PBEsol run on tetragonal Ga3 In1 P4 (P-4m2, no. 115), neutral P antisite on the In site, 32-atom host supercell, chemical potentials taken from the elemental phases finished: defect formation energy = 2.14 eV
PBEsol run on tetragonal Al2 As6 Ga5 P1 (I-4m2, no. 119), neutral P antisite on the As site (site 2 of 3), 28-atom host supercell, chemical potentials taken from the elemental phases finished: defect formation energy = -0.14 eV
HSE06 run on monoclinic O8 Ru3 Ti1 (P2/m, no. 10), neutral Ti antisite on the Ru site (site 2 of 2), 48-atom host supercell, chemical potentials taken from the elemental phases (remark: doubtful: it includes the strain energy of another functional's geometry) finished: defect formation energy = -5.53 eV
PET-MAD-S 1.6 (machine-learned potential) run on cubic copper(III) fluoride (Im-3, no. 204), neutral F vacancy, F-rich case, periodic cell with 32 atoms finished: defect formation energy = 1.67 eV
PBEsol run on tetragonal In2 O1 Sc4 (I4/mmm, no. 139), neutral Sc antisite on the In site, 35-atom host supercell, chemical potentials taken from the elemental phases finished: defect formation energy = 2.57 eV
r2SCAN run on trigonal Br6 Mn1 Rb1 V1 (P312, no. 149), neutral interstitial H, 27-atom host supercell, chemical potentials taken from the elemental phases (remark: doubtful: the reference from which the result counts may be unsound) finished: defect formation energy = 0.40 eV
PBEsol run on monoclinic Te8 Ti5 (C2/m, no. 12), neutral interstitial C, Te-rich case, periodic cell with 26 atoms finished: defect formation energy = 1.96 eV
PET-MAD-S 1.6 (machine-learned potential) run on trigonal C2 Hf3 N1 (P-3m1, no. 164), neutral N antisite on the C site, 54-atom host supercell, chemical potentials taken from the elemental phases finished: defect formation energy = -1.66 eV